DFT results

crystal	space group	case	method	remark	result	experiment
Cu₃WSbSe₃	R3m, No. 160	-	HSE06	-	computed band gap 1.3 eV	-
PrNdF₆	P321, No. 150	-	r2SCAN	-	volume 13 Å³/atom	-
Ba9MnSn9Ge8	R3m	-	r2SCAN	-	density 5.63 g/cm³; energy above competing phases 52 meV/atom; cohesive energy 3.63 eV/atom	-
FeAg6Al2	I4/mmm	-	r2SCAN	-	density 8.85 g/cm³; cohesive energy 3.31 eV/atom; states at Fermi level 0.244 per eV per atom	-
Sr₁₈Ni₉O₃₅	Immm, No. 71	-	r2SCAN	the magnetic order is undecided	largest atomic moment 0.70 μB; magnetisation 0.04 T; size of the spin polarisation at Fermi level 6 %; lead of parallel spins over the best other order 0.0 meV per magnetic atom	-
Bi₂GeO₄(SO₄)	I4̄, No. 82	-	HSE06	-	computed band gap 4.2 eV	-
ScZr₃Fe₂Al₆	R3m, No. 160	-	r2SCAN	-	net moment 0.2 μB/atom	-
NbReO₆	P1̄, No. 2	-	r2SCAN+rVV10	-	bulk modulus 78 GPa	-
CuIn₄Nb₅O₂₀	P2/c, No. 13	-	r2SCAN	-	largest atomic moment 1.02 μB; magnetisation 0.00 T; lead of parallel spins over the best other order -8 meV per magnetic atom	-
Ir₂SnAs₄Te	Pnnm, No. 58	-	r2SCAN	-	density 8.95 g/cm³; energy above competing phases 126 meV/atom; cohesive energy 4.26 eV/atom; states at Fermi level 0.00 per eV per atom	-
Ca₃In₂S₄	P3̄m1, No. 164	-	HSE06	-	computed least direct gap 1.80 eV	-
ZrCuGe	Pnma, No. 62	-	r2SCAN	-	net moment 0.0 μB/atom	-
LaIn₃S₆	P2₁/m, No. 11	-	HSE06	-	computed band gap 2.0 eV	-
CrTi₂VN₄	I4̄m2, No. 119	-	r2SCAN	-	bulk modulus 276 GPa	-
Ta₂O₅	C2/m, No. 12	-	r2SCAN	-	energy of formation -3.1 eV/atom	Ta2O5 (phase not stated): formation enthalpy = -2100 kJ/mol, or -3.1 eV/atom (298 K)
Hg₂Be₂AuAlTe₆	C2, No. 5	-	r2SCAN+rVV10	-	volume 28 Å³/atom	-
Hf2Re	Cmcm	(001) surface	r2SCAN	-	work function 4.3 eV	-
FeCo₃Pt₂	P4/mmm, No. 123	-	r2SCAN	-	shear modulus 105 GPa; Young's modulus 272 GPa	-
AgAu₄ (101) surface	I4/m, No. 87	-	r2SCAN	-	surface energy 1.1 J/m2	-
MgNi₂Si₂	P3̄m1, No. 164	-	HSE06	-	energy of formation -0.4 eV/atom	-
La4Zn2O	I4/mmm	(001) surface	r2SCAN	on (001), N next to La, H to La and Zn	barrier to splitting adsorbed NH3 in r2SCAN 0.79 eV; barrier to splitting gaseous NH3 in r2SCAN 0.06 eV; energy of NH3's fragments side by side in r2SCAN -1.28 eV; transition-state energy for splitting NH3 in r2SCAN 0.06 eV	-
Ba₂Sr₂GeTe₂	Fdd2, No. 43	-	r2SCANh	-	volume 37 Å³/atom	-
Th₅Si₃	P6₃/mcm, No. 193	-	r2SCAN	-	net moment 0.0 μB/atom	-
Ti₄ZnN₂	Cmcm, No. 63	-	r2SCAN	-	density 5.51 g/cm³; energy above competing phases 16 meV/atom; cohesive energy 5.54 eV/atom; states at Fermi level 0.34 per eV per atom	-